Q: What does rev-vdW-DF2 give for monolayer SnSe2 on a polar monolayer of α-In2Se3-type In2Te3 (2×2 on √3×√3 cells, rotated by 30°, the polar layer strained to fit, the polar layer's dipole towards SnSe2, which lies on its fourfold side) (remark: not checked against measurements; rough, as the gap is nearly or fully closed)?
A: The electrostatic potential step (vacuum above minus below) is 0.322 V.